At the r2SCAN+rVV10 level, InMo₆Te₆ [C2/m] shows a mean Bader charge on indium atoms of 0.60 e, a mean Bader charge on molybdenum atoms of 0.47 e and a mean Bader charge on tellurium atoms of -0.57 e.
According to r2SCAN, Ti₄V₂Si₃C₃ [C2/c] has a mean Bader charge on titanium atoms of 1.53 e, a mean Bader charge on vanadium atoms of 1.26 e, a mean Bader charge on silicon atoms of -0.99 e and a mean Bader charge on carbon atoms of -1.89 e.
At the r2SCAN+rVV10 level, Ca₅P₃ [I4/mcm] shows a mean Bader charge on calcium atoms of 1.34 e and a mean Bader charge on phosphorus atoms of -2.09 e.
According to r2SCAN, Y2Au2GeSi [P3m1] has a mean Bader charge on yttrium atoms of 1.80 e, a mean Bader charge on gold atoms of -1.36 e, a mean Bader charge on germanium atoms of -0.54 e and a mean Bader charge on silicon atoms of -0.35 e.
At the r2SCAN+U level, CuF2 [Pnma] shows a mean Bader charge on copper atoms of 1.46 e and a mean Bader charge on fluorine atoms of -0.73 e.
At the r2SCAN+U+rVV10 level, K₂LiCu₂Cl₆ [C2/m] shows a mean Bader charge on potassium atoms of 0.88 e, a mean Bader charge on lithium atoms of 0.92 e, a mean Bader charge on copper atoms of 0.74 e and a mean Bader charge on chlorine atoms of -0.69 e.
At the r2SCAN level, La₂AgMnSe₅ [Cmcm] shows a mean Bader charge on silver atoms of 0.30 e, a mean Bader charge on lanthanum atoms of 1.85 e, a mean Bader charge on manganese atoms of 1.15 e and a mean Bader charge on selenium atoms of -1.03 e.
According to r2SCAN, Ti₂MnGa [P4/mmm] has a mean Bader charge on titanium atoms of 1.15 e, a mean Bader charge on manganese atoms of -1.18 e and a mean Bader charge on gallium atoms of -1.11 e.
According to r2SCAN, Y₂Rh₁₂P₇ [P3̄] has a mean Bader charge on yttrium atoms of 1.81 e, a mean Bader charge on rhodium atoms of -0.19 e and a mean Bader charge on phosphorus atoms of -0.19 e.
At the r2SCAN level, Ca2Al3O5(OH)3 [Cmce] shows a mean Bader charge on calcium atoms of 1.64 e, a mean Bader charge on aluminum atoms of 2.56 e, a mean Bader charge on oxygen atoms of -1.59 e and a mean Bader charge on hydrogen atoms of 0.59 e.
According to r2SCAN+U, TlRa2Cu2CmO7 [Pmm2] has a mean Bader charge on thallium atoms of 1.37 e, a mean Bader charge on radium atoms of 1.60 e, a mean Bader charge on copper atoms of 1.07 e, an average Bader charge of Cm of 2.11 e and a mean Bader charge on oxygen atoms of -1.26 e.
According to r2SCAN+rVV10, C₁₅H₁₆N₂O₃S [P1̄] has a mean Bader charge on carbon atoms of 0.12 e, a mean Bader charge on hydrogen atoms of 0.12 e, a mean Bader charge on oxygen atoms of -1.35 e, a mean Bader charge on nitrogen atoms of -1.39 e and a mean Bader charge on sulfur atoms of 3.18 e.
At the r2SCAN level, Mn₂InC [P6₃/mmc] shows a mean Bader charge on manganese atoms of 0.82 e, a mean Bader charge on indium atoms of -0.23 e and a mean Bader charge on carbon atoms of -1.41 e.
At the r2SCAN+U level, Li4Cr2(HPO4)3(PO4) [P1] shows a mean Bader charge on lithium atoms of 0.91 e, a mean Bader charge on chromium atoms of 1.80 e, a mean Bader charge on hydrogen atoms of 0.66 e, a mean Bader charge on phosphorus atoms of 3.88 e and a mean Bader charge on oxygen atoms of -1.55 e.
At the r2SCAN level, BaAg₅Sn₂ [Immm] shows a mean Bader charge on barium atoms of 1.31 e, a mean Bader charge on silver atoms of -0.26 e and a mean Bader charge on tin atoms of -0.02 e.
At the r2SCAN level, KLi₃PbO₄ [P1̄] shows a mean Bader charge on potassium atoms of 0.83 e, a mean Bader charge on lithium atoms of 0.89 e, a mean Bader charge on lead atoms of 1.93 e and a mean Bader charge on oxygen atoms of -1.35 e.
According to r2SCAN, Zr₄NiIr [I422] has a mean Bader charge on zirconium atoms of 0.92 e, a mean Bader charge on nickel atoms of -1.36 e and a mean Bader charge on iridium atoms of -2.33 e.
At the r2SCAN level, Nb₄VMo₃ [Pmmm] shows a mean Bader charge on niobium atoms of 0.43 e, a mean Bader charge on vanadium atoms of 0.28 e and a mean Bader charge on molybdenum atoms of -0.66 e.
According to r2SCAN+rVV10, KPbScCl6 [P-31c] has a mean Bader charge on potassium atoms of 0.87 e, a mean Bader charge on lead atoms of 1.36 e, a mean Bader charge on scandium atoms of 2.02 e and a mean Bader charge on chlorine atoms of -0.71 e.
According to r2SCAN, Sr₄CaTa₃O₁₂ [Im3̄m] has a mean Bader charge on strontium atoms of 1.65 e, a mean Bader charge on calcium atoms of 1.52 e, a mean Bader charge on tantalum atoms of 2.86 e and a mean Bader charge on oxygen atoms of -1.39 e.
At the r2SCAN level, Hf₂VPd [P4/mmm] shows a mean Bader charge on hafnium atoms of 0.96 e, a mean Bader charge on vanadium atoms of -0.33 e and a mean Bader charge on palladium atoms of -1.59 e.
According to r2SCAN+U, VP₃O₉ [P2₁2₁2₁] has a mean Bader charge on vanadium atoms of 2.11 e, a mean Bader charge on phosphorus atoms of 3.89 e and a mean Bader charge on oxygen atoms of -1.53 e.
According to r2SCAN, Y₃Mg₃PtCuAg [P6̄] has a mean Bader charge on yttrium atoms of 1.57 e, a mean Bader charge on magnesium atoms of 1.27 e, a mean Bader charge on platinum atoms of -3.22 e, a mean Bader charge on copper atoms of -3.02 e and a mean Bader charge on silver atoms of -2.29 e.
According to r2SCAN+U, Na₂CrCl₄ [P2₁/c] has a mean Bader charge on sodium atoms of 0.89 e, a mean Bader charge on chromium atoms of 1.39 e and a mean Bader charge on chlorine atoms of -0.79 e.